We ran PET-OMat-S (machine-learned potential) on YZrN2 [P4/mmm] and found that its elastic constant C44 is 131.8 GPa, its Poisson's ratio (Hill average) is 0.208, its longitudinal speed of sound in a polycrystal is 7.589 km/s, its transverse speed of sound in a polycrystal is 4.606 km/s and its elastic Debye temperature is 640.2 K. When Mg5In4Al [P4/mmm] is calculated with PET-OMat-S (machine-learned potential), the elastic constant C44 is 7.26 GPa, the Poisson's ratio (Hill average) is 0.373, the longitudinal speed of sound in a polycrystal is 3.490 km/s, the transverse speed of sound in a polycrystal is 1.573 km/s and the elastic Debye temperature is 186.7 K. When Li2ZnHfS4 [P-42m] is calculated with SevenNet-0 (machine-learned potential), the elastic constant C44 is 19.24 GPa, the highest zone-centre vibration of the computed cell is 358.4 cm⁻¹, the Poisson's ratio (Hill average) is 0.330, the longitudinal speed of sound in a polycrystal is 4.021 km/s, the transverse speed of sound in a polycrystal is 2.026 km/s and the elastic Debye temperature is 242.3 K. We ran PET-OMAD-S (machine-learned potential) on ZrPt5Zn4 [P4/mmm] and found that its elastic constant C44 is 88.07 GPa, its Poisson's ratio (Hill average) is 0.350, its longitudinal speed of sound in a polycrystal is 4.152 km/s, its transverse speed of sound in a polycrystal is 1.996 km/s and its elastic Debye temperature is 273.1 K. We ran MACE-MPA-0 (machine-learned potential) on VMoIr6 [P-6m2] and found that its elastic constant C44 is 173.1 GPa and its Poisson's ratio (Hill average) is 0.268. When Pt5S4Se6 [P3m1] is calculated with PET-MAD-S 1.6+D3(BJ) (machine-learned potential), the elastic constant C44 is 23.36 GPa and the Poisson's ratio (Hill average) is 0.251. When Hg5S2Se2Te [I-4m2] is calculated with PET-MAD-S 1.6 (machine-learned potential), the elastic constant C44 is 19.92 GPa, the Poisson's ratio (Hill average) is 0.371, the longitudinal speed of sound in a polycrystal is 2.904 km/s, the transverse speed of sound in a polycrystal is 1.315 km/s and the elastic Debye temperature is 143.2 K. We ran rev-vdW-DF2 on ordered Cs0.5Li0.5I [P4/nmm] and found that its elastic constant C44 is 2.98 GPa. When RhNi2Zn3 [P4/mmm] is calculated with MACE-MPA-0 (machine-learned potential), the elastic constant C44 is 94.73 GPa and the Poisson's ratio (Hill average) is 0.332. We ran SevenNet-0 (machine-learned potential) on CsRbTe [P4/nmm] and found that its elastic constant C44 is 3.46 GPa, its Poisson's ratio (Hill average) is 0.310, its longitudinal speed of sound in a polycrystal is 2.142 km/s, its transverse speed of sound in a polycrystal is 1.124 km/s and its elastic Debye temperature is 97.38 K. We ran SevenNet-0+D3(BJ) (machine-learned potential) on BaMgS2O8 [R-3] and found that its elastic constant C44 is 40.35 GPa and its Poisson's ratio (Hill average) is 0.241. We ran PET-OMat-S (machine-learned potential) on SrZnBiH [P3m1] and found that its elastic constant C44 is 24.04 GPa, its Poisson's ratio (Hill average) is 0.246, its longitudinal speed of sound in a polycrystal is 3.272 km/s, its transverse speed of sound in a polycrystal is 1.899 km/s and its elastic Debye temperature is 220.4 K.